Simulation summary

Task: estimate the scalar-relativistic r2SCAN result for a pair of neutral S and Lu atoms in vacuum (lowest-energy electronic solution found, vs. two non-interacting atoms) (remark: not checked against measurements).
Answer: two-body interaction energy at 1.2 Å separation 48.90 eV, two-body interaction energy at 1.3 Å separation 31.28 eV, two-body interaction energy at 1.4 Å separation 19.44 eV, two-body interaction energy at 1.5 Å separation 11.07 eV, two-body interaction energy at 1.6 Å separation 5.161 eV and two-body interaction energy at 1.8 Å separation -1.727 eV

Task: estimate the scalar-relativistic PBE0 result for a pair of neutral K and Sr atoms in vacuum (lowest-energy electronic solution found, vs. two non-interacting atoms) (remark: not checked against measurements).
Answer: two-body interaction energy at 0.25 Å separation 7879.0 eV, two-body interaction energy at 0.3 Å separation 5164.8 eV, two-body interaction energy at 0.35 Å separation 3595.3 eV, two-body interaction energy at 0.4 Å separation 2561.4 eV, two-body interaction energy at 0.45 Å separation 1815.8 eV and two-body interaction energy at 0.5 Å separation 1324.8 eV